Computed values

| formula | space group | case | functional | result |
|---|---|---|---|---|
| VGeSb | P4/nmm | (100) surface, 3.6 Å film | GGA-PBEsol | nearest-neighbor distance averaged over all atoms 2.591 Å; extent of the slab's atomic coordinates along the surface normal 1.894 Å; smallest interatomic separation 2.508 Å |
| CrPO5 | - | S substitutional on P in a sheet, sublattice concentration 1/4 | r²SCAN+rVV10 | work function φ 5.96 eV |